According to r2SCAN, HfCoRh2 intermetallic in P4/mmm has an imaginary part of the dielectric constant due to interband transitions at 0.5 eV of 16, an imaginary part of the dielectric constant due to interband transitions at 0.75 eV of 25, an imaginary part of the dielectric constant due to interband transitions at 1 eV of 34, an imaginary part of the dielectric constant due to interband transitions at 1.25 eV of 24, an imaginary part of the dielectric constant due to interband transitions at 1.5 eV of 15 and an imaginary part of the dielectric constant due to interband transitions at 2 eV of 20.

According to r2SCAN, the scandium iridium arsenide Sc6IrAs2 in P-62m has an imaginary part of the dielectric constant due to interband transitions at 0.5 eV of 48, an imaginary part of the dielectric constant due to interband transitions at 0.75 eV of 33, an imaginary part of the dielectric constant due to interband transitions at 1 eV of 23, an imaginary part of the dielectric constant due to interband transitions at 1.25 eV of 26, an imaginary part of the dielectric constant due to interband transitions at 1.5 eV of 26 and an imaginary part of the dielectric constant due to interband transitions at 2 eV of 12.

At the r²SCAN+rVV10 level, the strontium gold antimonide Sr3Au4Sb2 in C2/m shows an imaginary part of the dielectric constant due to interband transitions at 3 eV of 8.7 and an imaginary part of the dielectric constant due to interband transitions at 5 eV of 7.1.

At the r2SCAN level, NbV2Si6 in C222 shows an imaginary part of the dielectric constant due to interband transitions at 0.5 eV of 27, an imaginary part of the dielectric constant due to interband transitions at 0.75 eV of 16, an imaginary part of the dielectric constant due to interband transitions at 1 eV of 14, an imaginary part of the dielectric constant due to interband transitions at 1.25 eV of 14, an imaginary part of the dielectric constant due to interband transitions at 1.5 eV of 20 and an imaginary part of the dielectric constant due to interband transitions at 2 eV of 23.

At the r2SCAN level, TiCo4Al in F-43m shows an imaginary part of the dielectric constant due to interband transitions at 0.5 eV of 110, an imaginary part of the dielectric constant due to interband transitions at 0.75 eV of 71, an imaginary part of the dielectric constant due to interband transitions at 1 eV of 48, an imaginary part of the dielectric constant due to interband transitions at 1.25 eV of 44, an imaginary part of the dielectric constant due to interband transitions at 1.5 eV of 34 and an imaginary part of the dielectric constant due to interband transitions at 2 eV of 23.

At the r²SCAN+rVV10 level, La6Ge2Te3S in C2/m shows an imaginary part of the dielectric constant due to interband transitions at 3 eV of 7.5 and an imaginary part of the dielectric constant due to interband transitions at 5 eV of 8.8.

According to r2SCAN, Sc3PtAg2 intermetallic in P4/mmm has an imaginary part of the dielectric constant due to interband transitions at 3 eV of 6.4 and an imaginary part of the dielectric constant due to interband transitions at 5 eV of 8.8.

According to r2SCAN, Rh2InSi2 in I4/mmm has an imaginary part of the dielectric constant due to interband transitions at 0.5 eV of 37, an imaginary part of the dielectric constant due to interband transitions at 0.75 eV of 29, an imaginary part of the dielectric constant due to interband transitions at 1 eV of 21, an imaginary part of the dielectric constant due to interband transitions at 1.25 eV of 12, an imaginary part of the dielectric constant due to interband transitions at 1.5 eV of 11 and an imaginary part of the dielectric constant due to interband transitions at 2 eV of 11.

At the r2SCAN level, Nb3VMo8 in Immm shows an imaginary part of the dielectric constant due to interband transitions at 0.5 eV of 49, an imaginary part of the dielectric constant due to interband transitions at 0.75 eV of 48, an imaginary part of the dielectric constant due to interband transitions at 1 eV of 44, an imaginary part of the dielectric constant due to interband transitions at 1.25 eV of 39, an imaginary part of the dielectric constant due to interband transitions at 1.5 eV of 32 and an imaginary part of the dielectric constant due to interband transitions at 2 eV of 27.

According to r2SCAN, the yttrium rhodium germanide Y2RhGe3 in Pmm2 has an imaginary part of the dielectric constant due to interband transitions at 3 eV of 12 and an imaginary part of the dielectric constant due to interband transitions at 5 eV of 8.7.

According to r2SCAN, ScMgAl2 intermetallic in P4/mmm has an imaginary part of the dielectric constant due to interband transitions at 0.5 eV of 26, an imaginary part of the dielectric constant due to interband transitions at 0.75 eV of 23, an imaginary part of the dielectric constant due to interband transitions at 1 eV of 20, an imaginary part of the dielectric constant due to interband transitions at 1.25 eV of 16, an imaginary part of the dielectric constant due to interband transitions at 1.5 eV of 23 and an imaginary part of the dielectric constant due to interband transitions at 2 eV of 27.

At the r2SCAN level, Cu5Zn7In in Imm2 shows an imaginary part of the dielectric constant due to interband transitions at 3 eV of 8.3 and an imaginary part of the dielectric constant due to interband transitions at 5 eV of 4.9.

At the r2SCAN level, CaIr2Al2 in P4/nmm shows an imaginary part of the dielectric constant due to interband transitions at 3 eV of 13 and an imaginary part of the dielectric constant due to interband transitions at 5 eV of 4.9.

At the r2SCAN level, ErMo2Al4 in I4/mmm shows an imaginary part of the dielectric constant due to interband transitions at 3 eV of 13 and an imaginary part of the dielectric constant due to interband transitions at 5 eV of 14.

At the r2SCAN level, the magnesium hafnium phosphide MgHf2P3 in P-3m1 shows an imaginary part of the dielectric constant due to interband transitions at 0.5 eV of 9.1, an imaginary part of the dielectric constant due to interband transitions at 0.75 eV of 10, an imaginary part of the dielectric constant due to interband transitions at 1 eV of 9.7, an imaginary part of the dielectric constant due to interband transitions at 1.25 eV of 9.9, an imaginary part of the dielectric constant due to interband transitions at 1.5 eV of 12 and an imaginary part of the dielectric constant due to interband transitions at 2 eV of 8.0.

At the r2SCAN level, Sc5PS4 in Immm shows an imaginary part of the dielectric constant due to interband transitions at 0.5 eV of 6.0, an imaginary part of the dielectric constant due to interband transitions at 0.75 eV of 2.2, an imaginary part of the dielectric constant due to interband transitions at 1 eV of 1.5, an imaginary part of the dielectric constant due to interband transitions at 1.25 eV of 1.4, an imaginary part of the dielectric constant due to interband transitions at 1.5 eV of 1.4 and an imaginary part of the dielectric constant due to interband transitions at 2 eV of 1.8.

At the r2SCAN level, YMg3Cu intermetallic in I4mm shows an imaginary part of the dielectric constant due to interband transitions at 3 eV of 10 and an imaginary part of the dielectric constant due to interband transitions at 5 eV of 2.8.

According to r2SCAN, the barium silver bismuth oxide Ba2AgBiO6 in Fm-3m has an imaginary part of the dielectric constant due to interband transitions at 3 eV of 3.6 and an imaginary part of the dielectric constant due to interband transitions at 5 eV of 1.4.

At the r2SCAN level, the yttrium phosphide Y2P in Pnma shows an imaginary part of the dielectric constant due to interband transitions at 0.5 eV of 27, an imaginary part of the dielectric constant due to interband transitions at 0.75 eV of 25, an imaginary part of the dielectric constant due to interband transitions at 1 eV of 25, an imaginary part of the dielectric constant due to interband transitions at 1.25 eV of 21, an imaginary part of the dielectric constant due to interband transitions at 1.5 eV of 17 and an imaginary part of the dielectric constant due to interband transitions at 2 eV of 11.

At the r²SCAN+U level, the calcium chromium oxide CaCr4O8 in R-3m shows an imaginary part of the dielectric constant due to interband transitions at 0.5 eV of 9.0, an imaginary part of the dielectric constant due to interband transitions at 0.75 eV of 3.2, an imaginary part of the dielectric constant due to interband transitions at 1 eV of 1.8, an imaginary part of the dielectric constant due to interband transitions at 1.25 eV of 1.2, an imaginary part of the dielectric constant due to interband transitions at 1.5 eV of 1.1 and an imaginary part of the dielectric constant due to interband transitions at 2 eV of 1.1.

At the r2SCAN level, LaCu5In7 intermetallic in Imm2 shows an imaginary part of the dielectric constant due to interband transitions at 3 eV of 15 and an imaginary part of the dielectric constant due to interband transitions at 5 eV of 5.5.

At the r2SCAN level, the barium zinc silicide Ba2ZnSi in P2_1/m shows an imaginary part of the dielectric constant due to interband transitions at 0.5 eV of 24, an imaginary part of the dielectric constant due to interband transitions at 0.75 eV of 16, an imaginary part of the dielectric constant due to interband transitions at 1 eV of 12, an imaginary part of the dielectric constant due to interband transitions at 1.25 eV of 17, an imaginary part of the dielectric constant due to interband transitions at 1.5 eV of 15 and an imaginary part of the dielectric constant due to interband transitions at 2 eV of 11.

According to r2SCAN, Sc2NiIr3Si4 in P-4m2 has an imaginary part of the dielectric constant due to interband transitions at 3 eV of 12 and an imaginary part of the dielectric constant due to interband transitions at 5 eV of 7.4.

At the r2SCAN level, PdCuP in F-43m shows an imaginary part of the dielectric constant due to interband transitions at 3 eV of 2.9 and an imaginary part of the dielectric constant due to interband transitions at 5 eV of 8.4.

At the r2SCAN level, the strontium nickel tin arsenide SrNiSnAs in Cmcm shows an imaginary part of the dielectric constant due to interband transitions at 3 eV of 9.6 and an imaginary part of the dielectric constant due to interband transitions at 5 eV of 7.2.

According to r2SCAN, Y2AgAu3Zn4 intermetallic in P-4m2 has an imaginary part of the dielectric constant due to interband transitions at 3 eV of 5.9 and an imaginary part of the dielectric constant due to interband transitions at 5 eV of 6.8.

According to r2SCAN, Y5Pd4Al intermetallic in P4/mmm has an imaginary part of the dielectric constant due to interband transitions at 3 eV of 6.4 and an imaginary part of the dielectric constant due to interband transitions at 5 eV of 9.9.

At the r2SCAN level, Ta6NbW5 in Immm shows an imaginary part of the dielectric constant due to interband transitions at 3 eV of 17 and an imaginary part of the dielectric constant due to interband transitions at 5 eV of 22.

At the r2SCAN level, Mg4AgZn2 in R-3m shows an imaginary part of the dielectric constant due to interband transitions at 0.5 eV of 95, an imaginary part of the dielectric constant due to interband transitions at 0.75 eV of 47, an imaginary part of the dielectric constant due to interband transitions at 1 eV of 19, an imaginary part of the dielectric constant due to interband transitions at 1.25 eV of 13, an imaginary part of the dielectric constant due to interband transitions at 1.5 eV of 21 and an imaginary part of the dielectric constant due to interband transitions at 2 eV of 27.

According to r²SCAN+rVV10, Y4BiSb2As in P2/m has an imaginary part of the dielectric constant due to interband transitions at 0.5 eV of 4.9, an imaginary part of the dielectric constant due to interband transitions at 0.75 eV of 1.4, an imaginary part of the dielectric constant due to interband transitions at 1 eV of 7.9, an imaginary part of the dielectric constant due to interband transitions at 1.25 eV of 15, an imaginary part of the dielectric constant due to interband transitions at 1.5 eV of 13 and an imaginary part of the dielectric constant due to interband transitions at 2 eV of 11.

At the r²SCAN+rVV10 level, the calcium lanthanum selenide Ca4LaSe5 in I4/mmm shows an imaginary part of the dielectric constant due to interband transitions at 3 eV of 0.25 and an imaginary part of the dielectric constant due to interband transitions at 5 eV of 6.7.

According to r2SCAN, Ti2Zn2Al7 intermetallic in C2/m has an imaginary part of the dielectric constant due to interband transitions at 0.5 eV of 47, an imaginary part of the dielectric constant due to interband transitions at 0.75 eV of 45, an imaginary part of the dielectric constant due to interband transitions at 1 eV of 37, an imaginary part of the dielectric constant due to interband transitions at 1.25 eV of 33, an imaginary part of the dielectric constant due to interband transitions at 1.5 eV of 37 and an imaginary part of the dielectric constant due to interband transitions at 2 eV of 25.